Simulation summary

Crystal & Space group & Functional & Remark & net magnetic moment μ [μB/atom] \\
\hline
BaCaLuSi$_2$O$_2$N$_2$F$_5$ & I$\bar{4}$ & r2SCAN meta-GGA & - & 0.00 \\
TlTa$_8$W$_6$Si$_{14}$N$_{35}$ & P$\bar{6}$ & r2SCAN meta-GGA & - & 0.00 \\
Ta30N49 & Cm & r2SCAN meta-GGA & - & 0.00 \\
ordered Ba$_{3.5}$Sr$_{0.5}$Pb$_3$TiO$_{12}$ & R32 & HSE06 hybrid DFT & - & 0.00 \\
CsZr14Ga4Si8Sb2 & Immm & r2SCAN meta-GGA & - & 0.00 \\
ThGeO & Cmcm & r2SCAN meta-GGA & - & 0.00 \\
ordered CrSe$_{0.25}$S$_{0.75}$ & I4/mmm & r2SCAN+rVV10 & - & 0.00 \\
CdPoO$_3$ & R3c & r2SCAN meta-GGA & - & 0.00 \\
Li$_4$CaGd$_2$Al$_2$N$_6$ & C2/m & r2SCAN meta-GGA & the magnetic order is undecided & 0.00 \\
ScInSe$_3$ & R3c & r2SCAN meta-GGA & - & 0.00 \\
NiPtGeSi & Pmn21 & r2SCAN meta-GGA & - & 0.00 \\
TiS3 & P21/m & r2SCAN+rVV10 & - & 0.00 \\
Mg7Zn3O10 & Cmmm & HSE06 hybrid DFT & - & 0.00 \\
La$_3$Pd$_4$Zn$_7$ & C2/m & r2SCAN meta-GGA & - & 0.00 \\
Ag$_2$MgGeO$_4$ & P2/m & r2SCAN meta-GGA & - & 0.00 \\
Ta$_3$Mo$_2$Ni$_4$ & I4/mmm & r2SCAN meta-GGA & - & 0.00 \\
Hf$_4$TaC$_4$N & I4/m & r2SCAN meta-GGA & - & 0.00 \\
Ti$_6$BAs$_2$ & P$\bar{6}$2m & r2SCAN meta-GGA & - & 0.00 \\
NaTlAg3Bi3Cr16O56 & I4 & r2SCAN meta-GGA & - & 0.00 \\
Cu$_7$Se$_4$ & P$\bar{3}$m1 & r2SCAN meta-GGA & - & 0.00 \\
EuSb₁₁As₁₂Te₃₅I & Cm & r2SCAN+rVV10 & the magnetic order is undecided & 0.12 \\
BaNd$_2$Ir$_2$H$_{12}$Te & P2$_1$/m & r2SCAN meta-GGA & 4f moments left out & 0.00 \\
Bi2BeS4 & P21/c & r2SCAN meta-GGA & - & 0.00 \\
Na$_{23}$Sb$_7$S$_{32}$ & C2 & r2SCAN meta-GGA & - & 0.00 \\